- CoPtSi4 [R-3m], (11-20) surface, 3.9 Å film: DFT-PBEsol (remark: doubtful: it includes the strain energy of another functional's geometry) surface energy 1.59 J/m2
- Bi3 Sb1 Se1 Te5 [Cm, monoclinic]: DFT-PBE shortest distance between two atoms 2.857 Å
- S3 Sn2 Te1 [P3m1, trigonal], neutral Te-on-Sn antisite defect (next to 6 S), 24-atom supercell: r²SCAN+D3(BJ) mean outward shift of the defect site's first shell of neighbours 0.078 Å, largest shift of a host atom 0.078 Å
- cubic Ag<sub>2</sub>O [Pn-3m, cubic], N substituting for O, site fraction 1/8: DFT-r2SCAN substitution energy 3.15 eV